Task: estimate the HSE06 hybrid DFT result for a neutral Zr vacancy (site 3 of 3) in Zr3Nb4N7 (Cm) (42-atom cell).
Answer: density of states within about 0.4 eV of the Fermi energy 0.169 states/eV per atom

Task: estimate the DFT (PBEsol) result for a neutral Sb vacancy (next to 3 B) in InB4Sb5 (Cm) (30-atom cell).
Answer: density of states within about 0.4 eV of the Fermi energy 0.153 states/eV per atom

Task: estimate the WC result for a B-for-N substitution in MnSr3N3 (P63/m) (1 in 12).
Answer: density of states within about 0.4 eV of the Fermi energy 0.429 states/eV per atom, spin polarization near EF 50.47 %, total spin moment per cell 4.453 Bohr magnetons and highest spin magnetic moment among all atomic sites 1.362 Bohr magnetons

Task: estimate the vdW-DF2 result for a neutral Ti vacancy in MnCr2Ti (F-43m) (32-atom cell).
Answer: density of states within about 0.4 eV of the Fermi energy 0.934 states/eV per atom, total spin moment per cell 0.005 Bohr magnetons and highest spin magnetic moment among all atomic sites 0.001 Bohr magnetons

Task: estimate the r2SCAN+rVV10 result for a neutral Sn-on-Se antisite (site 3 of 8) in PtSn2TiSe8 (P1) (24-atom cell).
Answer: density of states within about 0.4 eV of the Fermi energy 0.307 states/eV per atom

Q: What does r2SCAN meta-GGA give for Al2PAs (C2/m)?
A: The density of states within about 0.4 eV of the Fermi energy is 0.176 states/eV per atom.

Task: estimate the r2SCAN meta-GGA result for an O-for-F substitution in elpasolite TiNaRb2F6 (1 in 24) (remark: doubtful: the cells may differ in a second way, such as a distortion that only some of them made, so their differences needn't come from the stated change).
Answer: density of states within about 0.4 eV of the Fermi energy 0.127 states/eV per atom

Q: What does vdW-DF2 give for a Ga-for-Co substitution (site 2 of 2) in Co3Ru7 (P-6m2) (16.7% Ga)?
A: The density of states within about 0.4 eV of the Fermi energy is 1.051 states/eV per atom, the spin polarization near EF is -4.90 %, the total spin moment per cell is 5.282 Bohr magnetons and the highest spin magnetic moment among all atomic sites is 1.110 Bohr magnetons.

Task: estimate the DFT (PBEsol) result for a Pt-for-Cu substitution (site 2 of 2) in Zn10Cu2Mg (P-1) (1 in 4).
Answer: density of states within about 0.4 eV of the Fermi energy 0.274 states/eV per atom

Q: What does DFT (PBEsol) give for Ti3RuPd4 (P4/mmm)?
A: The density of states within about 0.4 eV of the Fermi energy is 0.564 states/eV per atom.

Q: What does r2SCAN+rVV10 give for Hf4CoBi2 (I4/mcm)?
A: The density of states within about 0.4 eV of the Fermi energy is 0.669 states/eV per atom.

Task: estimate the DFT (PBEsol) result for a Ga-for-Sn substitution in CrZnSnSe4 (Imma) (1 in 4).
Answer: density of states within about 0.4 eV of the Fermi energy 0.257 states/eV per atom, spin polarization near EF 9.44 %, total spin moment per cell 10.28 Bohr magnetons and highest spin magnetic moment among all atomic sites 2.659 Bohr magnetons

Task: estimate the HSE06 hybrid DFT result for a neutral Rh-on-Y antisite in SnRh2Y (P63/mmc) (32-atom cell).
Answer: density of states within about 0.4 eV of the Fermi energy 0.493 states/eV per atom

Q: What does DFT (PBEsol) give for a neutral Co vacancy in Al8Co4Sc (I4/mmm) (26-atom cell) (remark: doubtful: it relaxed to a cell whose proportions differ from the given one's by over 8%)?
A: The density of states within about 0.4 eV of the Fermi energy is 0.613 states/eV per atom.

Q: What does HSEsol give for a Cd-for-Zn substitution (next to 2 Pt and 1 Zn) in Zn3PtY2 (Pmm2) (1 in 24)?
A: The density of states within about 0.4 eV of the Fermi energy is 0.517 states/eV per atom.

Q: What does DFT (PBEsol) give for a Ni-for-Ru substitution in RuLa2Ca2 (P2/m) (1 in 6)?
A: The density of states within about 0.4 eV of the Fermi energy is 0.999 states/eV per atom.

Task: estimate the DFT (PBEsol) result for a K-for-La substitution in GaZn3La2Ge4 (C222) (1 in 6).
Answer: density of states within about 0.4 eV of the Fermi energy 0.306 states/eV per atom

Q: What does HSE06 hybrid DFT give for a Mn-for-Pt substitution in Cu3Au-type Pt3Ti (1 in 24)?
A: The density of states within about 0.4 eV of the Fermi energy is 0.308 states/eV per atom, the spin polarization near EF is -58.84 % and the highest spin magnetic moment among all atomic sites is 4.192 Bohr magnetons.

Task: estimate the LAK result for Cl substituting for S in TiS (P63/mmc) (1 in 18).
Answer: density of states within about 0.4 eV of the Fermi energy 0.611 states/eV per atom

Q: What does DFT (PBEsol) give for a neutral Co vacancy in Sn7Co3 (Im-3m) (40-atom cell)?
A: The density of states within about 0.4 eV of the Fermi energy is 0.507 states/eV per atom.

Q: What does rev-vdW-DF2 give for Zr2HfSeSTe4 (Cm)?
A: The density of states within about 0.4 eV of the Fermi energy is 0.293 states/eV per atom and the mixing enthalpy with respect to Cm HfZr2Se2Te4 and Cm HfZr2S2Te4 is 1.135 meV atom⁻¹.

Q: What does v2-sregTM give for Sb substituting for Si in NiSiP2 (P3m1) (1 in 9)?
A: The density of states within about 0.4 eV of the Fermi energy is 0.371 states/eV per atom.

Task: estimate the BLYP result for AlB2-type MgB2 (P6/mmm).
Answer: density of states within about 0.4 eV of the Fermi energy 0.232 states/eV per atom

Q: What does DFT (PBEsol) give for Au substituting for Ag in Ca2AgIn (Fm-3m) (1 in 8)?
A: The density of states within about 0.4 eV of the Fermi energy is 0.628 states/eV per atom.

Task: estimate the r2SCAN+SOC result for a Mg-for-Ca substitution in Pt9Ca2Sr (C2/m) (1 in 6).
Answer: density of states within about 0.4 eV of the Fermi energy 0.566 states/eV per atom

Q: What does r2SCAN meta-GGA give for a Zr-for-La substitution in CoLa2CaO6 (R-3) (1 in 8)?
A: The density of states within about 0.4 eV of the Fermi energy is 0.227 states/eV per atom, the spin polarization near EF is -35.96 %, the total spin moment per cell is 2.997 Bohr magnetons and the highest spin magnetic moment among all atomic sites is 0.863 Bohr magnetons.

Task: estimate the HISS result for LiCa5 (P-1) (remark: doubtful).
Answer: density of states within about 0.4 eV of the Fermi energy 0.829 states/eV per atom

Q: What does HSEsol give for ordered Sr0.5Ca0.5Si0.5Ge0.5N (Pm)?
A: The density of states within about 0.4 eV of the Fermi energy is 0.157 states/eV per atom.

Task: estimate the HSE06 hybrid DFT result for a neutral Li vacancy in TiTl2LiCl6 (R-3) (40-atom cell) (remark: doubtful).
Answer: density of states within about 0.4 eV of the Fermi energy 0.095 states/eV per atom

Q: What does SOGGA give for a neutral Pd vacancy (site 4 of 5) in AlPd14Nb (P4/mmm) (32-atom cell)?
A: The density of states within about 0.4 eV of the Fermi energy is 0.984 states/eV per atom.

Task: estimate the r2SCAN+SOC result for a neutral S-on-Ti antisite in SnTiS2Se2 (Cm) (36-atom cell) (remark: doubtful: the average over energy may be far from the value at the Fermi level itself, and can even change the other way).
Answer: density of states within about 0.4 eV of the Fermi energy 0.150 states/eV per atom

Q: What does mBEEF give for Pd3AuTe8 (C2/m)?
A: The density of states within about 0.4 eV of the Fermi energy is 0.496 states/eV per atom.